First-principles data

According to HSE06 on r2SCAN geometries, Br_S-doped wurtzite CdS (P63mc, 2.78% of S sites, 5.5×10²⁰ cm⁻³) (neutral dopant repeated periodically, cell clamped at the dopant-free r2SCAN+rVV10 lattice, SO coupling ignored) (remark: not checked against measurements) has a Fermi energy referenced to the CBM (RBA, dopant-free host, same electron density) of 0.954 eV and a N(EF) of the undoped host with rigid bands filled to the same electron concentration of 1.2e+21 per eV per cm³. At the TASK on r2SCAN geometries level, InGaZnO4 (R3m) with W on 6.25% of the Ga sites (7.7×10²⁰ cm⁻³) (crystal with Ga and Zn in separate layers, periodic array of neutral dopants, at the undoped r2SCAN lattice, site symmetry 3m, no spin-orbit coupling) (remark: not checked against measurements; another form is close in energy, and other methods may prefer it) shows a penetration of the Fermi level into the conduction band of the impurity-free host with as many electrons in a uniform positive background of 0.925 eV. According to DFT-r2SCAN, cubic BN (F-43m) with Si on 3.12% of the B sites (2.7×10²¹ cm⁻³) (periodic array of neutral dopants, at the undoped r2SCAN lattice, no spin-orbit coupling) (remark: not checked against measurements) has a Fermi energy referenced to the CBM (RBA, dopant-free host, same electron density) of 0.741 eV and a N(EF) of the undoped host with rigid bands filled to the same electron concentration of 5.8e+21 per eV per cm³. At the LAK on r2SCAN geometries level, BAs (F-43m) with Ge on 6.25% of the B sites (2.3×10²¹ cm⁻³) (periodic array of neutral dopants, at the undoped r2SCAN lattice, no spin-orbit coupling) (remark: not checked against measurements; the Fermi level is uncertain) shows an EF − E_CBM of 0.434 eV. According to DFT-r2SCAN, GaAlAs2 (P-4m2) with Si on 6.25% of the Ga sites (6.8×10²⁰ cm⁻³) (ordered alloy, periodic array of neutral dopants, at the undoped r2SCAN lattice, no spin-orbit coupling) (remark: not checked against measurements; the band is ill-defined at some k-points; the sampled k-points may miss some valleys) has an EF − E_CBM of 0.439 eV. According to DFT-r2SCAN, GaSb (F-43m) at 6.25% Sn occupancy of the Ga site (1.1×10²¹ Sn atoms per cm³) (neutral dopant repeated periodically, cell clamped at the dopant-free r2SCAN+rVV10 lattice, SO coupling ignored) (remark: not checked against measurements) has a Fermi energy referenced to the CBM (RBA, dopant-free host, same electron density) of 0.659 eV and a N(EF) of the undoped host with rigid bands filled to the same electron concentration of 6.5e+21 per eV per cm³. At the DFT-r2SCAN level, 3C-SiC (F-43m) with Se on 3.12% of the Si sites (1.5×10²¹ cm⁻³) (periodic array of neutral dopants, at the undoped r2SCAN lattice, site symmetry -43m, no spin-orbit coupling) (remark: not checked against measurements; another form is close in energy, and other methods may prefer it) shows a penetration of the Fermi level into the conduction band of the impurity-free host with as many electrons in a uniform positive background of 0.963 eV.